Relaxed structures from a DFT study of S on Os's site at the I2 stacking fault on (0001) in Os (P63/mmc)

They can include metastable forms and reference structures, such as a clean host or a free molecule. Learned potentials proposed many of the starting structures, and made any amorphous part.

A guest at one site (Os143S), relaxed in r2SCAN:
144
Lattice="8.2144 -4.7426 0 0 9.4852 0 -1.3691 -0.7904 25.9871" pbc="T T T"
Os 2.72 -1.571 2.109
Os 5.469 -1.582 2.129
Os 4.109 0.797 2.129
Os 6.849 0.785 2.129
Os 0 3.141 2.109
Os 2.745 3.16 2.129
Os 5.494 3.172 2.108
Os 1.365 5.527 2.129
Os 4.104 5.539 2.129
Os 6.846 -3.954 2.154
Os 1.368 0.79 2.154
Os -0.001 7.905 2.154
Os 4.105 -2.37 4.278
Os 6.844 -2.372 4.286
Os 0 0 4.262
Os 2.739 0.001 4.285
Os 5.476 0 4.282
Os 1.371 2.371 4.285
Os 4.109 2.372 4.279
Os 6.846 2.369 4.286
Os 0 4.74 4.278
Os 2.738 4.742 4.282
Os 5.475 4.744 4.286
Os 1.368 7.113 4.286
Os 2.738 -1.58 6.44
Os 5.476 -1.579 6.449
Os 4.109 0.79 6.45
Os 0.001 3.161 6.44
Os 2.739 3.163 6.45
Os 5.478 3.163 6.441
Os 1.371 5.532 6.449
Os 6.845 -3.951 6.45
Os 1.37 0.791 6.45
Os 6.846 0.791 6.45
Os 4.108 5.533 6.45
Os 0.001 7.904 6.45
Os 4.108 -2.37 8.587
Os 6.847 -2.371 8.592
Os 0.001 0.001 8.578
Os 2.738 0 8.591
Os 5.477 0.001 8.586
Os 1.369 2.371 8.591
Os 4.109 2.372 8.588
Os 6.847 2.373 8.591
Os 0.001 4.742 8.587
Os 2.739 4.743 8.586
Os 5.478 4.743 8.591
Os 1.37 7.115 8.592
Os 2.733 -1.583 10.743
Os 5.472 -1.584 10.746
Os 4.103 0.789 10.746
Os 6.844 0.789 10.747
Os -0.004 3.158 10.743
Os 2.735 3.158 10.746
Os 5.472 3.159 10.743
Os 1.364 5.531 10.746
Os 4.105 5.532 10.747
Os 6.837 -3.952 10.75
Os 1.369 0.79 10.752
Os -0.004 7.897 10.75
Os 5.479 -3.159 12.997
Os 1.371 -0.786 12.998
Os 4.114 -0.785 13.002
Os 6.847 -0.786 13
Os 0.005 1.58 12.998
Os 2.74 1.582 12.996
Os 5.48 1.579 12.999
Os 1.377 3.956 13.002
Os 4.107 3.956 12.999
Os 6.853 3.956 12.998
Os 0.003 6.324 12.997
Os 2.743 6.322 13
Os 4.106 -2.372 15.158
Os 6.844 -2.372 15.158
Os -0.002 -0.001 15.159
Os 2.737 -0.001 15.158
Os 5.475 0 15.157
Os 1.367 2.37 15.158
Os 4.108 2.372 15.158
Os 6.845 2.372 15.159
Os -0.001 4.742 15.158
Os 2.737 4.741 15.157
Os 5.476 4.742 15.159
Os 1.368 7.113 15.158
Os 5.475 -3.162 17.296
Os 1.368 -0.79 17.296
Os 4.106 -0.791 17.299
Os 6.844 -0.791 17.295
Os 0 1.58 17.296
Os 2.738 1.581 17.293
Os 5.476 1.58 17.297
Os 1.368 3.951 17.299
Os 4.106 3.953 17.297
Os 6.845 3.952 17.3
Os 0 6.322 17.296
Os 2.737 6.323 17.295
Os 4.107 -2.372 19.466
Os 6.846 -2.371 19.458
Os 0.002 0.001 19.463
Os 2.737 0.001 19.465
Os 5.477 0.001 19.465
Os 1.37 2.37 19.465
Os 4.108 2.372 19.459
Os 6.846 2.369 19.463
Os 0 4.743 19.466
Os 2.74 4.743 19.465
Os 5.475 4.744 19.463
Os 1.37 7.114 19.458
Os 5.482 -3.153 21.617
Os 1.375 -0.798 21.617
Os 4.108 -0.79 21.621
Os 6.846 -0.792 21.62
Os -0.004 1.59 21.617
Os 2.74 1.582 21.619
Os 5.467 1.58 21.617
Os 4.102 3.944 21.617
Os 1.369 3.952 21.621
Os 6.846 3.952 21.626
Os 0.011 6.324 21.617
Os 2.737 6.325 21.62
Os 4.101 -2.375 23.776
Os 6.845 -2.368 23.795
Os 0.046 0.026 23.761
Os 2.738 0.008 23.776
Os 5.483 -0.004 23.775
Os 6.845 2.32 23.762
Os 1.376 2.367 23.776
Os 4.104 2.369 23.794
Os -0.007 4.739 23.776
Os 2.738 4.75 23.775
Os 5.432 4.768 23.762
Os 1.372 7.112 23.795
S 6.845 3.952 25.401
Os 4.107 -0.79 25.949
Os 1.369 3.952 25.949
Os 5.459 -3.123 25.961
Os 1.411 -0.795 25.96
Os 6.845 -0.785 25.952
Os 5.451 1.546 25.959
Os 0.018 1.62 25.96
Os 2.733 1.578 25.951
Os 4.064 3.948 25.959
Os 0.025 6.289 25.961
Os 2.743 6.32 25.952

A guest at one site (Os143S), relaxed in r2SCAN:
144
Lattice="8.2144 -4.7426 0 0 9.4852 0 -1.3691 -0.7904 25.9871" pbc="T T T"
Os 6.804 -3.948 2.104
Os 2.754 -1.619 2.103
Os 5.47 -1.578 2.111
Os 4.148 0.795 2.104
Os 6.844 0.789 2.116
Os -0.025 3.194 2.103
Os 2.762 3.195 2.104
Os 5.482 3.165 2.111
Os 1.369 5.526 2.111
Os 4.106 5.532 2.116
Os -0.017 7.866 2.104
S 1.363 0.787 2.662
Os 4.113 -2.366 4.286
Os 6.842 -2.37 4.267
Os -0.048 -0.028 4.303
Os 2.782 -0.026 4.302
Os 5.474 -0.009 4.287
Os 1.369 2.422 4.302
Os 4.11 2.373 4.267
Os 6.838 2.376 4.287
Os 0.007 4.745 4.286
Os 2.729 4.745 4.287
Os 5.477 4.734 4.287
Os 1.369 7.11 4.267
Os 6.841 -3.943 6.46
Os 2.732 -1.589 6.461
Os 5.478 -1.582 6.455
Os 1.369 0.791 6.452
Os 4.112 0.8 6.46
Os 6.846 0.791 6.454
Os -0.01 3.161 6.461
Os 2.749 3.161 6.46
Os 5.475 3.161 6.457
Os 1.369 5.535 6.455
Os 4.108 5.533 6.454
Os 0.006 7.895 6.46
Os 4.109 -2.37 8.591
Os 6.844 -2.37 8.598
Os -0.001 -0.001 8.592
Os 2.741 0 8.594
Os 5.476 0 8.592
Os 1.37 2.374 8.594
Os 4.108 2.372 8.598
Os 6.847 2.373 8.592
Os 0.002 4.744 8.591
Os 2.738 4.742 8.592
Os 5.478 4.743 8.592
Os 1.369 7.113 8.598
Os 1.361 0.786 10.742
Os 6.839 0.787 10.748
Os 4.101 5.53 10.748
Os 6.845 -3.956 10.754
Os 2.734 -1.583 10.754
Os 5.471 -1.579 10.754
Os 4.104 0.787 10.754
Os -0.004 3.159 10.754
Os 2.734 3.161 10.754
Os 5.474 3.16 10.757
Os 1.368 5.528 10.754
Os -0.004 7.906 10.754
Os 5.481 -3.159 13.008
Os 1.377 -0.792 13.004
Os 4.109 -0.789 13.004
Os 6.85 -0.791 13.005
Os 0.003 1.588 13.004
Os 2.741 1.582 13.008
Os 5.479 1.587 13.004
Os 1.371 3.953 13.004
Os 4.114 3.952 13.004
Os 6.846 3.952 13.002
Os 0.005 6.326 13.008
Os 2.74 6.328 13.005
Os 4.106 -2.373 15.164
Os 6.845 -2.372 15.163
Os -0.001 -0.001 15.17
Os 2.737 0 15.164
Os 5.475 -0.001 15.165
Os 1.369 2.37 15.164
Os 4.106 2.371 15.164
Os 6.845 2.37 15.163
Os -0.002 4.742 15.164
Os 2.737 4.742 15.165
Os 5.475 4.743 15.163
Os 1.368 7.114 15.163
Os 5.476 -3.162 17.305
Os 1.368 -0.791 17.3
Os 4.107 -0.791 17.301
Os 6.844 -0.79 17.302
Os -0.001 1.58 17.3
Os 2.737 1.58 17.306
Os 5.476 1.58 17.302
Os 1.368 3.952 17.301
Os 4.106 3.952 17.302
Os 6.846 3.952 17.299
Os -0.001 6.323 17.305
Os 2.738 6.322 17.302
Os 4.108 -2.372 19.468
Os 6.846 -2.371 19.464
Os 0.001 0 19.482
Os 2.738 0 19.464
Os 5.477 0 19.471
Os 1.369 2.371 19.464
Os 4.107 2.371 19.468
Os 6.846 2.373 19.464
Os 0 4.743 19.468
Os 2.739 4.743 19.471
Os 5.478 4.743 19.464
Os 1.369 7.114 19.464
Os 5.478 -3.162 21.636
Os 1.371 -0.791 21.625
Os 4.108 -0.79 21.625
Os 6.846 -0.789 21.626
Os 0 1.582 21.625
Os 2.737 1.58 21.636
Os 5.476 1.581 21.625
Os 1.37 3.953 21.625
Os 4.107 3.952 21.625
Os 6.845 3.952 21.625
Os 0.001 6.325 21.636
Os 2.739 6.323 21.626
Os 4.109 -2.373 23.785
Os 6.846 -2.37 23.777
Os 0 0 23.796
Os 2.739 -0.002 23.777
Os 5.476 0 23.781
Os 1.368 2.373 23.777
Os 4.105 2.37 23.784
Os 6.843 2.371 23.777
Os 0 4.745 23.785
Os 2.738 4.742 23.781
Os 5.475 4.741 23.777
Os 1.37 7.114 23.777
Os 2.744 -3.162 25.935
Os 1.368 -0.788 25.907
Os 4.11 -0.796 25.935
Os 0.001 1.579 25.907
Os 5.47 1.581 25.935
Os 4.104 3.947 25.935
Os -1.366 3.958 25.935
Os 1.366 3.957 25.935
Os 6.847 3.953 25.907
Os 5.494 -3.173 25.953
Os 2.719 1.57 25.953
Os -0.001 6.344 25.953

A guest at one site (Os143S), relaxed in r2SCAN:
144
Lattice="8.2144 -4.7426 0 0 9.4852 0 -1.3691 -0.7904 25.9871" pbc="T T T"
Os 6.841 -3.945 2.104
Os 2.732 -1.589 2.102
Os 5.477 -1.581 2.104
Os 1.369 0.79 2.109
Os 4.112 0.799 2.102
Os 6.845 0.791 2.105
Os -0.01 3.161 2.102
Os 2.748 3.162 2.102
Os 5.475 3.161 2.102
Os 1.369 5.534 2.104
Os 4.107 5.533 2.105
Os 0.005 7.897 2.104
Os 4.113 -2.366 4.265
Os 6.84 -2.369 4.283
Os -0.048 -0.027 4.253
Os 2.787 -0.028 4.25
Os 5.475 -0.008 4.265
Os 1.369 2.428 4.25
Os 4.113 2.374 4.283
Os 6.839 2.377 4.266
Os 0.008 4.745 4.265
Os 2.73 4.745 4.265
Os 5.478 4.734 4.266
Os 1.369 7.108 4.283
S 1.377 0.795 5.877
Os 6.846 0.79 6.444
Os 4.108 5.533 6.444
Os 6.805 -3.95 6.457
Os 2.757 -1.619 6.459
Os 5.472 -1.578 6.452
Os 4.149 0.793 6.456
Os -0.024 3.197 6.459
Os 2.761 3.196 6.456
Os 5.481 3.164 6.452
Os 1.369 5.528 6.452
Os -0.019 7.868 6.457
Os 4.116 -2.376 8.596
Os 6.863 -2.381 8.579
Os 0.012 0.007 8.618
Os 2.725 0.009 8.617
Os 5.484 -0.004 8.596
Os 1.37 2.355 8.617
Os 4.091 2.362 8.578
Os 6.838 2.367 8.597
Os 5.469 4.739 8.597
Os 0 4.753 8.596
Os 2.739 4.751 8.596
Os 1.37 7.134 8.579
Os 5.458 -1.575 10.746
Os 1.362 0.787 10.738
Os 5.488 3.168 10.75
Os 1.365 5.514 10.746
Os 6.838 -3.978 10.755
Os 2.756 -1.572 10.755
Os 4.107 0.763 10.754
Os 6.839 0.787 10.754
Os 0.017 3.173 10.755
Os 2.714 3.175 10.754
Os 4.101 5.53 10.754
Os -0.026 7.911 10.755
Os 5.494 -3.154 13.002
Os 1.371 -0.812 13.009
Os 4.106 -0.787 12.998
Os 6.852 -0.802 13.002
Os -0.017 1.593 13.009
Os 2.763 1.595 13.01
Os 5.464 1.586 13.001
Os 1.372 3.95 12.998
Os 4.106 3.939 13.001
Os 6.85 3.955 12.998
Os 0.015 6.335 13.002
Os 2.731 6.335 13.002
Os 4.106 -2.374 15.163
Os 6.844 -2.372 15.164
Os 0 0 15.163
Os 2.735 0 15.161
Os 5.476 -0.001 15.164
Os 1.367 2.369 15.161
Os 4.107 2.371 15.164
Os 6.843 2.369 15.164
Os -0.003 4.742 15.163
Os 2.737 4.743 15.164
Os 5.474 4.742 15.164
Os 1.368 7.113 15.164
Os 5.474 -3.163 17.302
Os 1.369 -0.791 17.304
Os 4.106 -0.791 17.298
Os 6.844 -0.79 17.303
Os 0 1.581 17.304
Os 2.737 1.58 17.302
Os 5.476 1.579 17.302
Os 1.369 3.951 17.298
Os 4.105 3.953 17.302
Os 6.845 3.952 17.299
Os -0.002 6.322 17.302
Os 2.738 6.322 17.303
Os 4.108 -2.37 19.469
Os 6.846 -2.371 19.467
Os 0 0 19.465
Os 2.739 0 19.468
Os 5.476 -0.001 19.469
Os 1.369 2.372 19.468
Os 4.108 2.372 19.466
Os 6.845 2.372 19.468
Os 0.001 4.743 19.469
Os 2.737 4.742 19.469
Os 5.477 4.742 19.468
Os 1.369 7.114 19.467
Os 5.476 -3.162 21.625
Os 1.368 -0.789 21.629
Os 4.108 -0.79 21.626
Os 6.846 -0.79 21.626
Os 0.001 1.579 21.629
Os 2.738 1.581 21.626
Os 5.477 1.581 21.626
Os 1.37 3.952 21.626
Os 4.108 3.953 21.626
Os 6.847 3.953 21.627
Os 0 6.323 21.625
Os 2.739 6.323 21.626
Os 4.107 -2.371 23.779
Os 6.846 -2.37 23.78
Os 0 0 23.781
Os 2.739 -0.001 23.78
Os 5.476 0 23.783
Os 1.369 2.372 23.78
Os 4.108 2.372 23.778
Os 6.844 2.372 23.78
Os 0 4.742 23.779
Os 2.738 4.742 23.783
Os 5.476 4.741 23.78
Os 1.37 7.113 23.78
Os 5.475 -3.162 25.932
Os 1.371 -0.791 25.938
Os 4.107 -0.791 25.942
Os 6.846 -0.79 25.942
Os 0.001 1.583 25.938
Os 2.739 1.581 25.932
Os 5.477 1.582 25.941
Os 1.369 3.952 25.942
Os 4.108 3.952 25.941
Os 6.845 3.952 25.937
Os -0.001 6.323 25.932
Os 2.739 6.324 25.942

A guest at one site (Os143S), relaxed in r2SCAN:
144
Lattice="8.2144 -4.7426 0 0 9.4852 0 -1.3691 -0.7904 25.9871" pbc="T T T"
Os 6.846 -3.95 2.112
Os 2.739 -1.579 2.108
Os 5.478 -1.581 2.112
Os 1.373 0.793 2.111
Os 4.108 0.793 2.111
Os 6.848 0.792 2.109
Os 0.002 3.162 2.108
Os 2.74 3.161 2.111
Os 5.479 3.163 2.109
Os 1.37 5.534 2.112
Os 4.11 5.534 2.109
Os 0.002 7.904 2.112
Os 4.107 -2.369 4.269
Os 6.852 -2.362 4.263
Os 0.001 0.001 4.274
Os 2.745 -0.006 4.263
Os 5.478 0.001 4.269
Os 1.367 2.38 4.263
Os 4.111 2.373 4.267
Os 6.838 2.371 4.264
Os 0.002 4.741 4.269
Os 2.74 4.744 4.269
Os 5.473 4.737 4.264
Os 1.38 7.115 4.263
Os 6.81 -3.929 6.424
Os 2.742 -1.58 6.447
Os 5.474 -1.58 6.435
Os 1.412 0.815 6.424
Os 4.112 0.797 6.434
Os 6.851 0.788 6.434
Os 0.003 3.164 6.447
Os 2.746 3.163 6.434
Os 5.48 3.164 6.448
Os 1.369 5.531 6.435
Os 4.108 5.539 6.434
Os 0.003 7.862 6.424
S 0.005 0.003 8.094
Os 4.114 -2.371 8.585
Os 6.836 -2.332 8.598
Os 2.782 -0.007 8.598
Os 5.481 0.003 8.584
Os 6.822 2.343 8.598
Os 1.385 2.412 8.598
Os 4.107 2.371 8.583
Os 0.003 4.748 8.585
Os 2.743 4.745 8.584
Os 5.441 4.737 8.598
Os 1.398 7.086 8.598
Os 2.7 -1.563 10.729
Os -0.004 3.12 10.729
Os 5.508 3.18 10.73
Os 6.784 -3.917 10.819
Os 5.464 -1.601 10.756
Os 1.432 0.827 10.819
Os 4.095 0.812 10.756
Os 6.869 0.79 10.757
Os 2.751 3.14 10.756
Os 1.346 5.533 10.756
Os 4.119 5.554 10.757
Os 0 7.834 10.819
Os 5.489 -3.167 12.972
Os 1.353 -0.775 13.001
Os 4.135 -0.779 13.016
Os 6.836 -0.772 13.014
Os 0.006 1.559 13.001
Os 2.726 1.574 12.97
Os 5.479 1.562 13.015
Os 1.393 3.971 13.016
Os 4.092 3.964 13.015
Os 6.871 3.967 13.003
Os 0.002 6.337 12.972
Os 2.75 6.306 13.014
Os 4.103 -2.367 15.169
Os 6.844 -2.371 15.171
Os 0.002 0.001 15.175
Os 2.741 0.001 15.17
Os 5.478 0.001 15.161
Os 1.371 2.373 15.17
Os 4.114 2.375 15.171
Os 6.848 2.37 15.17
Os 0.002 4.737 15.169
Os 2.74 4.743 15.161
Os 5.477 4.745 15.17
Os 1.369 7.112 15.171
Os 5.477 -3.159 17.302
Os 1.372 -0.791 17.307
Os 4.109 -0.789 17.311
Os 6.847 -0.79 17.31
Os 0.001 1.584 17.307
Os 2.742 1.583 17.299
Os 5.479 1.582 17.309
Os 1.371 3.953 17.311
Os 4.11 3.953 17.309
Os 6.845 3.952 17.307
Os 0.003 6.323 17.302
Os 2.74 6.325 17.31
Os 4.111 -2.37 19.474
Os 6.849 -2.37 19.475
Os 0.002 0.001 19.47
Os 2.74 0.004 19.473
Os 5.48 0.002 19.464
Os 1.373 2.371 19.473
Os 4.111 2.374 19.474
Os 6.849 2.374 19.475
Os 0.003 4.745 19.474
Os 2.741 4.745 19.464
Os 5.48 4.745 19.475
Os 1.372 7.116 19.475
Os 5.48 -3.159 21.629
Os 1.372 -0.788 21.631
Os 4.111 -0.788 21.632
Os 6.848 -0.789 21.632
Os 0.004 1.583 21.631
Os 2.742 1.583 21.628
Os 5.48 1.582 21.631
Os 1.373 3.954 21.632
Os 4.11 3.955 21.631
Os 6.849 3.954 21.632
Os 0.004 6.325 21.629
Os 2.741 6.325 21.632
Os 4.11 -2.37 23.785
Os 6.847 -2.37 23.785
Os 0.002 0.001 23.783
Os 2.74 0.002 23.785
Os 5.479 0.002 23.781
Os 1.372 2.372 23.785
Os 4.111 2.373 23.786
Os 6.849 2.374 23.786
Os 0.003 4.744 23.785
Os 2.741 4.744 23.781
Os 5.48 4.744 23.786
Os 1.371 7.115 23.785
Os 2.74 -3.16 25.943
Os 5.479 -3.159 25.942
Os -1.366 -0.789 25.947
Os 1.371 -0.789 25.943
Os 4.109 -0.789 25.945
Os 0.003 1.582 25.943
Os 2.741 1.583 25.94
Os 5.479 1.583 25.943
Os -1.367 3.953 25.943
Os 1.371 3.953 25.945
Os 4.11 3.953 25.943
Os 0.003 6.324 25.942

A guest at one site (Os143S), relaxed in r2SCAN:
144
Lattice="8.2144 -4.7426 0 0 9.4852 0 -1.3691 -0.7904 25.9871" pbc="T T T"
Os 6.843 -3.954 2.12
Os 2.735 -1.582 2.114
Os 5.475 -1.583 2.12
Os 1.366 0.789 2.128
Os 4.105 0.79 2.119
Os 6.842 0.789 2.123
Os -0.003 3.159 2.114
Os 2.736 3.16 2.119
Os 5.472 3.159 2.117
Os 1.367 5.533 2.12
Os 4.104 5.531 2.123
Os -0.003 7.903 2.12
Os 4.107 -2.373 4.278
Os 6.842 -2.373 4.285
Os -0.002 -0.001 4.274
Os 2.735 -0.002 4.28
Os 5.474 -0.003 4.276
Os 1.366 2.37 4.28
Os 4.106 2.371 4.286
Os 6.843 2.371 4.28
Os -0.002 4.743 4.278
Os 2.734 4.742 4.276
Os 5.475 4.741 4.28
Os 1.366 7.112 4.285
Os 6.849 -3.951 6.446
Os 2.734 -1.585 6.433
Os 1.362 0.787 6.45
Os 4.107 0.79 6.436
Os 6.848 0.787 6.442
Os -0.006 3.161 6.433
Os 2.738 3.162 6.436
Os 5.473 3.16 6.439
Os 4.106 5.537 6.442
Os 0.002 7.907 6.446
Os 5.48 -1.585 6.451
Os 1.367 5.538 6.451
Os 4.106 -2.367 8.577
Os 6.86 -2.384 8.608
Os -0.017 -0.01 8.58
Os 2.751 -0.012 8.58
Os 5.482 0.001 8.578
Os 1.365 2.388 8.58
Os 4.11 2.373 8.581
Os 6.843 2.372 8.578
Os 0.003 4.74 8.577
Os 2.742 4.747 8.578
Os 5.476 4.74 8.578
Os 1.365 7.133 8.608
S 1.79 1.033 10.498
Os 5.464 -1.594 10.748
Os 6.883 0.799 10.742
Os 5.476 3.161 10.742
Os 1.352 5.529 10.748
Os 4.133 5.561 10.742
Os 6.757 -3.976 10.767
Os 2.785 -1.677 10.774
Os 4.162 0.777 10.766
Os 2.754 3.216 10.766
Os -0.06 3.251 10.774
Os -0.065 7.84 10.767
Os 5.495 -3.146 13.013
Os 1.362 -0.855 13.048
Os 4.067 -0.772 12.99
Os 6.836 -0.817 13.012
Os -0.06 1.607 13.048
Os 5.449 1.586 13.013
Os 1.365 3.908 12.99
Os 4.098 3.926 13.013
Os 6.895 3.981 12.973
Os 0.023 6.332 13.013
Os 2.71 6.329 13.012
Os 2.787 1.609 13.071
Os 4.102 -2.375 15.175
Os 6.844 -2.375 15.16
Os -0.004 -0.002 15.175
Os 2.728 -0.006 15.177
Os 5.47 -0.004 15.175
Os 1.359 2.366 15.177
Os 4.105 2.37 15.161
Os 6.839 2.37 15.172
Os -0.006 4.74 15.175
Os 2.732 4.739 15.175
Os 5.472 4.738 15.172
Os 1.365 7.115 15.16
Os 5.473 -3.164 17.31
Os 1.364 -0.792 17.324
Os 4.103 -0.792 17.306
Os 6.84 -0.792 17.311
Os -0.004 1.577 17.324
Os 2.734 1.579 17.32
Os 5.473 1.578 17.311
Os 1.365 3.949 17.306
Os 4.104 3.951 17.311
Os 6.843 3.951 17.305
Os -0.004 6.321 17.31
Os 2.734 6.32 17.311
Os 4.105 -2.373 19.482
Os 6.842 -2.373 19.474
Os -0.006 -0.004 19.485
Os 2.737 -0.003 19.482
Os 5.473 -0.002 19.483
Os 1.366 2.372 19.482
Os 4.106 2.37 19.474
Os 6.842 2.37 19.482
Os -0.003 4.742 19.482
Os 2.734 4.741 19.483
Os 5.474 4.74 19.482
Os 1.366 7.112 19.474
Os 5.474 -3.164 21.64
Os 1.367 -0.792 21.642
Os 4.105 -0.792 21.633
Os 6.843 -0.792 21.638
Os -0.002 1.579 21.642
Os 2.736 1.58 21.641
Os 5.473 1.579 21.638
Os 1.367 3.951 21.633
Os 4.104 3.951 21.638
Os 6.843 3.951 21.634
Os -0.003 6.322 21.64
Os 2.736 6.322 21.638
Os 4.105 -2.373 23.795
Os 6.842 -2.373 23.788
Os -0.004 -0.002 23.794
Os 2.736 -0.002 23.793
Os 5.473 -0.002 23.796
Os 1.367 2.371 23.793
Os 4.104 2.37 23.789
Os 6.842 2.37 23.794
Os -0.003 4.741 23.795
Os 2.734 4.741 23.796
Os 5.473 4.741 23.794
Os 1.366 7.112 23.788
Os 6.844 3.952 25.946
Os 5.474 -3.164 25.953
Os 1.366 -0.792 25.952
Os 4.105 -0.791 25.95
Os 6.842 -0.792 25.953
Os -0.003 1.579 25.952
Os 2.735 1.579 25.954
Os 5.474 1.579 25.954
Os 1.368 3.951 25.95
Os 4.104 3.952 25.954
Os -0.003 6.323 25.953
Os 2.735 6.322 25.953
